Calculated properties

Crystal; System; Theory; Remark; d_SAM (top uncoated-surface atom to top adsorbate atom, excl. H) [angstrom]
bare Ag(111); ordered monolayer of the phosphonic acid C11H25O4P (R-PO(OH)2 → RPO3H* + ½ H2, R = 11-hydroxyundecyl), 3.47 molecules per nm², 1 per cell; rev-vdW-DF2; this kind of calculation missed its lab check; 12.1
bare RuO2(110) surface; ordered monolayer of the amine C6H7N (R-NH2 → RNH2*, R = phenyl), surface density 5.1 molecules per nm², 2 in each cell; rev-vdW-DF2; "this kind of calculation missed its lab check; r2SCAN+rVV10's magnetism here may be an artefact; without spin, though the layer may be magnetic"; 4.9
pristine Au(111); ordered monolayer of the carboxylic acid C12H24O3 (R-COOH → RCOO* + ½ H2, R = 11-hydroxyundecyl), surface density 4.58 molecules per nm², 1 in each cell; rev-vdW-DF2; "this kind of calculation missed its lab check; without the herringbone reconstruction"; 14.6
bare NiAl(110) surface; ordered monolayer of the thiol C18H38S (R-SH → RS* + ½ H2, R = octadecyl), surface density 4.33 molecules per nm², 1 in each cell; rev-vdW-DF2; this kind of calculation missed its lab check; 19.3